With HISS, we obtain for an O vacancy with added N near the interface of amorphous SiO2 on amorphous InGaZnO4 (0.7 Å into the amorphous InGaZnO4 from interface 2) (remark: one site in one model; the glass itself may hold the carrier; includes a wider rearrangement of the stack; its depth differs with its charge; the same calculation in HSE06 missed its lab check) a defect level (+3/+2) above E_V of a-InGaZnO4 of 0.65 eV.